Calculated properties

HfZr6C2N5 [Imm2], O_N (site 4 of 5), 1 in every 10 substituted | SevenNet-l3i5 (machine-learned potential) | substitution energy: -1.54 eV